{"compound": "oxygen interstitial (O_i) in a-In-Ga-Zn-O with In:Ga:Zn = 2:3:1", "system": "at a site where it relaxes in charge state 0 to a peroxide ion, with O–In bonds of 2.11 and 2.17 Å on one O and 2.12 and 2.12 Å on the other", "method": "r²SCAN", "remark": "a learned potential made the glass; not checked against measurements, and a related check on crystals missed; a single hole may be bound too weakly; one site in one model; includes a lasting rearrangement of the glass; a lower form of another sort isn't counted; the holes would rather be in the valence band", "effective correlation energy U [eV]": -0.50}
{"compound": "*CHNH2 → *CNH2 + *H on the Co/Si-terminated CoSi2(110) facet", "method": "rev-vdW-DF2", "C-H distance in the transition state (breaking bond) [Å]": 1.57, "magnitude of the transition state's imaginary frequency (rigid slab) [cm-1]": 673, "net Bader charge on the adsorbate in the transition state [e]": -0.57, "zero-point correction to the forward barrier [eV]": -0.17}